First-principles data

a mean-field microkinetic model on r2SCAN+rVV10//rev-vdW-DF2 (worse than guessing on published processes) run on thermal ALD of NiAl on Al/Ni-terminated NiAl(110) from Ni(iPr-dad)2, then AlH3(N(CH3)3), doses: 10 Pa for 2 s then 100 Pa for 10 s, with 5 s purges, iPr-dad: 1,4-diisopropyl-1,4-diazabutadiene (remark: this model missed its lab check; the model has no sink for the precursor's carbon, so any that stays limits growth; no growth of NiAl, with solid AlN favoured; that may be false, as this functional puts deposition too far uphill; the co-reactant alone keeps depositing its own metal; not yet steady) finished: net per-cycle Al growth at 100 °C = 0.19 atoms/nm², net per-cycle Ni growth at 100 °C = 0.00 atoms/nm²
a mean-field microkinetic model on RPBE//rev-vdW-DF2 (worse than guessing on published processes) run on TiAl thermal ALD (TiF₄ → Al(C₂H₅)₃) on Al-terminated gamma-TiAl(110), doses: 10 Pa for 2 s then 100 Pa for 10 s, with 5 s purges (remark: this model missed its lab check; saturation is unsure, as dense layers rebuild the surface; etching, with solid TiC favoured; that may be false, as this functional puts deposition too far uphill; etching may be this functional's error) finished: net per-cycle Al growth at 300 °C = -2.2 atoms/nm², net per-cycle Ti growth at 300 °C = -2.2 atoms/nm²
a mean-field microkinetic model on optB88-vdW//rev-vdW-DF2 (worse than guessing on published processes) run on thermal ALD of RuAl on Al-terminated RuAl(100) from Ru(acac)2(CO)2, then Al(N(CH3)2)3, then H2, doses: 10 Pa for 2 s then 100 Pa for 10 s then 100 Pa for 10 s, with 5 s purges, acac: acetylacetonate (remark: this model missed its lab check; the model has no sink for the precursor's carbon, so any that stays limits growth; saturation is unsure, as dense layers rebuild the surface; no growth of RuAl, with solid C favoured; that may be false, as this functional puts deposition too far uphill) finished: net per-cycle Al growth at 100 °C = 0.00 atoms/nm², net per-cycle Ru growth at 100 °C = 0.00 atoms/nm²
a mean-field microkinetic model on r2SCAN+rVV10//rev-vdW-DF2 (worse than guessing on published processes) run on thermal ALD of Al3Ta on Al-terminated Al3Ta(110) from TaF5, then AlI3, then H2, doses: 10 Pa for 2 s then 100 Pa for 10 s then 100 Pa for 10 s, with 5 s purges (remark: this model missed its lab check; no growth of Al3Ta, with solid AlF3 favoured; that may be false, as this functional puts deposition too far uphill; not yet steady) finished: net per-cycle Al growth at 200 °C = -0.067 atoms/nm², net per-cycle Ta growth at 200 °C = 0.042 atoms/nm²
a mean-field microkinetic model on RPBE//rev-vdW-DF2 (worse than guessing on published processes) run on thermal ALD of CuAl2 on Al-terminated θ-CuAl2(001) from [Cu(iPr-amd)]2, then AlI3, then H2, doses: 10 Pa for 2 s then 100 Pa for 10 s then 100 Pa for 10 s, with 5 s purges, iPr-amd: N,N'-diisopropylacetamidinate (remark: this model missed its lab check; the precursor already loosens a ligand as it lands; the model has no sink for the precursor's carbon, so any that stays limits growth; saturation is unsure, as dense layers rebuild the surface; etching; that may be false, as this functional puts deposition too far uphill; the amount may depend on the film's assumed reach; etching may be this functional's error) finished: net per-cycle Al growth at 400 °C = -10 atoms/nm², net per-cycle Cu growth at 400 °C = -5.0 atoms/nm²
a mean-field microkinetic model on r2SCAN+rVV10//rev-vdW-DF2 (worse than guessing on published processes) run on Al₃Ti thermal ALD with alternating TiCl₄ and Al(CH₃)₃ pulses, TiCl₄ first, on Al-terminated Al₃Ti(110), doses: 10 Pa for 2 s then 100 Pa for 10 s, with 5 s purges (remark: this model missed its lab check; saturation is unsure, as dense layers rebuild the surface; no growth of Al3Ti, with solid C favoured; that may be false, as this functional puts deposition too far uphill; the co-reactant alone keeps depositing its own metal) finished: net per-cycle Al growth at 300 °C = 0.68 atoms/nm², net per-cycle Ti growth at 300 °C = 0.00 atoms/nm²
a mean-field microkinetic model on RPBE//rev-vdW-DF2 (worse than guessing on published processes) run on Ir(acac)(CO)₂/purge/Al(CH₃)₂Cl/purge/H₂/purge cycle for thermal IrAl ALD on the Al/Ir-terminated IrAl(110) substrate, doses: 10 Pa for 2 s then 100 Pa for 10 s then 100 Pa for 10 s, with 5 s purges, acac: acetylacetonate (remark: this model missed its lab check; growth from the precursor alone may be false; the model has no sink for the precursor's carbon, so any that stays limits growth; some by-products' volatility is assumed; no growth of IrAl, with solid Al2O3 favoured; that may be false, as this functional puts deposition too far uphill; not yet steady) finished: net per-cycle Al growth at 100 °C = 0.00 atoms/nm², net per-cycle Ir growth at 100 °C = 0.0056 atoms/nm², net per-cycle Al growth at 200 °C = 0.092 atoms/nm², net per-cycle Ir growth at 200 °C = 0.14 atoms/nm²
a mean-field microkinetic model on optB88-vdW//rev-vdW-DF2 (worse than guessing on published processes) run on thermal ALD of CoAl on Al/Co-terminated CoAl(110) from Co(acac)2, then Al(CH3)3, then H2, doses: 10 Pa for 2 s then 100 Pa for 10 s then 100 Pa for 10 s, with 5 s purges, acac: acetylacetonate (remark: this model missed its lab check; the model has no sink for the precursor's carbon, so any that stays limits growth; self-limited growth, off the film's composition) finished: net per-cycle Al growth at 400 °C = 5.3 atoms/nm², net per-cycle Co growth at 400 °C = 1.2 atoms/nm²
a mean-field microkinetic model on RPBE//rev-vdW-DF2 (worse than guessing on published processes) run on RhAl-on-RhAl(110) atomic layer deposition (thermal, Al/Rh-terminated substrate, Rh(C5H7O2)3 → Al(CH₃)₃ → H₂), doses: 10 Pa for 2 s then 100 Pa for 10 s then 100 Pa for 10 s, with 5 s purges, acac: acetylacetonate (remark: this model missed its lab check; the model has no sink for the precursor's carbon, so any that stays limits growth; the cycles deposit an excess of the co-reactant's metal, with solid C favoured) finished: net per-cycle Al growth at 400 °C = 3.2 atoms/nm², net per-cycle Rh growth at 400 °C = 0.00 atoms/nm²
a mean-field microkinetic model on RPBE//rev-vdW-DF2 (worse than guessing on published processes) run on Al₃Sc thermal ALD recipe (pulse 1: Sc(Me-amd)3, pulse 2: Al(CH₃)₃, starting surface: Al/Sc-terminated Al₃Sc(111)), doses: 10 Pa for 2 s then 100 Pa for 10 s, with 5 s purges, Me-amd: N,N'-dimethylacetamidinate (remark: this model missed its lab check; the precursor already loosens a ligand as it lands; the model has no sink for the precursor's carbon, so any that stays limits growth; no growth of Al3Sc; that may be false, as this functional puts deposition too far uphill) finished: net per-cycle Al growth at 100 °C = 0.00 atoms/nm², net per-cycle Sc growth at 100 °C = 0.00 atoms/nm²